Computed values

* GaN(0001), with three F for every four top Ga atoms, recoil ejection of Ga from the surface, kick along the outward normal to the Ga atom, which has 3 Ga-N and 2 Ga-F bonds to the surface and lies 1.78 Å below the highest atom, 1.05 nm² cell at 0 K, one trajectory after a recoil of 15.05 eV: r2SCAN molecular dynamics spin moment inside the atomic spheres of the gallium at 71.83 fs 0.00 μB, spin moment inside the atomic spheres of the gallium at 82.99 fs 0.00 μB, spin moment inside the atomic spheres of the gallium at 97.5 fs 0.00 μB, spin moment inside the atomic spheres of the gallium at 113.29 fs 0.09 μB, spin moment inside the atomic spheres of the gallium at 126.86 fs 0.10 μB
* diffusion of cobalt atoms along the Σ9 coincidence-site-lattice symmetric tilt boundary (114)[11̄0] in fcc copper: RPBE (remark: the same calculation in r2SCAN missed its lab check) energy of substitutional Co relative to the lowest-energy Co configuration there 0.00 eV, excess energy of the Co_Cu–V_Cu defect complex over the most favorable Co state there 0.74 eV, relative energy of the Co interstitial or interstitialcy, referenced to the most stable Co state there 1.52 eV
* Al-Sc compound Al₃Sc (Pm3̄m), L12 structure, P = 4 GPa held constant, [100] uniaxial tension, other stresses relaxed, stress and strain zeroed at the hydrostatic state: r²SCAN separation of the neighboring aluminum atoms pulled apart most under tensile loading to 12.5% strain 3.008 angstrom
* HfO₂ on In₃GaZn₂O₈ (both amorphous), O atom (bonded to 3 Hf at 2.13 to 2.23 Å; 2.4 Å from the defect's centre; 2.5 Å into the amorphous HfO2 from the interface) at an O vacancy (charge 0; 0.4 Å into the amorphous HfO2 from the interface) in a stack: r2SCAN ΔSCF on HSE06 geometries (remark: atoms' shifts narrowly missed their lab check; one small model of the interface) O 1s BE shift vs. the same atom without the defect -0.05 eV
* IrSi (Pnma), Ag migration by the interstitial mechanism, axes b < a < c: r²SCAN net atomic charge of Ag from Bader analysis, lowest-energy state 0.05 e, magnetic moment of Ag in the lowest-energy state 0 μB, ground-state relaxation volume 23.0 Å3, minimum Ag-Si distance in the ground state 2.53 angstrom, minimum Ag-Ir distance in the ground state 2.76 angstrom
* 4H-SiC (P63mc), B on Si's site next to Ge on Si's site, 4H polytype, charge 0, spin 1/2, on the hexagonal site of Si and the hexagonal site of Si, about C1 symmetry, nucleus: B with 3 C at 1.64 to 1.67 Å, part of the defect, 2.42 Å from the atom with the most spin: HSE (remark: in a test radical the isotropic part was over 25% off the all-electron value) A(¹¹B) principal value (smallest in magnitude) 1.48 MHz, intermediate-magnitude principal value of the ¹¹B hyperfine tensor -4.24 MHz, ¹¹B hyperfine tensor eigenvalue of largest magnitude -4.36 MHz, core contribution to A_iso(¹¹B) -0.07 MHz
* initially bare Mo(110), then modified (added F: 4.8 per nm²), recoil ejection of Mo from the surface, kick along the outward normal to the Mo atom, which has 10 Mo-Mo and 2 Mo-F bonds to the surface and lies 1.37 Å below the highest atom, 0.84 nm² cell at 0 K: PBEsol on r2SCAN geometries (remark: the same calculation in r2SCAN missed its lab check on differences between elements' cohesive energies) single-point removal energy of neutral Mo with no geometry optimization 8.66 eV
* bare anatase TiO2(101), surface O atom (bonded to 2 Ti, and to Al of the adsorbate; 0.1 Å above the adsorbate-free surface's top heavy atom; one of 2 alike) beside the adsorbed product of the step AlMe2* → AlMe* + Me* (earlier: AlMe3 monomer dissociates at its bond to Me), coverage 0.86 per nm²: PBEsol ΔSCF on r2SCAN+rVV10 geometries (remark: its lab check passed, but had no case like this; the product may have lower forms) O 1s BE (vs. E_vac of the adsorbate-free surface, one-point calibration to experiment) 535.96 eV, O 1s relative binding energy (substrate line set to zero) 0.29 eV
* isolated neutral Lu–Ta atom pair, minimum-energy electronic state among those found: scalar-relativistic r2SCAN E(next) − E(lowest) for the electron configurations found at R = 0.4 Å 0.69 eV, E(next) − E(lowest) for the electron configurations found at R = 0.45 Å 0.13 eV, E(next) − E(lowest) for the electron configurations found at R = 0.8 Å 0.52 eV, E(next) − E(lowest) for the electron configurations found at R = 0.9 Å 0.90 eV, E(next) − E(lowest) for the electron configurations found at R = 1 Å 0.90 eV, E(next) − E(lowest) for the electron configurations found at R = 1.1 Å 0.93 eV
* N₂O adsorbed on Ru(0001) precovered with 1.3 dmbd per nm², 1.59 nm² cell, dmbd: 2,3-dimethylbutadiene: RPBE//rev-vdW-DF2 (remark: the same calculation in rev-vdW-DF2 missed its lab check on clean surfaces) adsorption energy ΔE_ads (exothermic negative) -0.22 eV
* TiN(001)/a-HfO₂/a-SiO₂/TiN(001) with 1.7 nm⁻² of excess O, Ti atom (bonded to 5 N at 2.07 to 2.12 Å and 1 O at 2.08 Å; bonded to the added O; 2.2 Å into the electrode from the electrode's outer plane against the amorphous HfO2) at O on N's site (in the electrode's outer plane against the amorphous HfO2) in a stack: r2SCAN ΔSCF (remark: atoms' shifts narrowly missed their lab check; one small model of the interface; the stack has a lower, rebuilt form) Ti 2p3/2 core-electron binding energy (CEBE) from the Fermi level, with one-line calibration to experiment 455.11 eV, Ti 2p XPS peak shift on the binding-energy scale, measured from the mean position inside the defect-free electrode -0.02 eV
* alpha-Al2O3 (R-3c), C on Al's site next to a vacancy of O, net spin 1 μB at charge +2 and 0 μB at charge +1: DD-r2SCAN + one-dimensional multiphonon theory with HSE06 coupling (remark: one charge is never the lowest (negative U); a lower electronic state was found; one vibration describes it poorly; other routes probably dominate; depends on where the coupling is taken; such values missed their lab check badly, and real capture can be far faster) electron trapping cross-section at 300 K, direct multiphonon mechanism, trap charge +2 before capture 3.7e-24 cm²